DFT results

Calculations on a Zn substitutional on C (Zn_C) in 4H-silicon carbide (P6_3mc, #186) (4H phase, C h-site, charge q = 0, 2 unpaired spins, defect density 1e20 cm⁻³) with r²SCAN + T-matrix and Boltzmann transport (remark: this method missed its lab check; leaves out scattering by the defect's spin or reorientation) yield a mean inverse phonon lifetime at 2 THz from defect-induced force-constant changes alone of 1.7 ns⁻¹, a mean inverse phonon lifetime at 3 THz from defect-induced force-constant changes alone of 12 ns⁻¹, a mean inverse phonon lifetime at 4 THz from defect-induced force-constant changes alone of 70 ns⁻¹, a mean inverse phonon lifetime at 6 THz from defect-induced force-constant changes alone of 330 ns⁻¹, a mean inverse phonon lifetime at 8 THz from defect-induced force-constant changes alone of 220 ns⁻¹ and a mean inverse phonon lifetime at 12 THz from defect-induced force-constant changes alone of 140 ns⁻¹.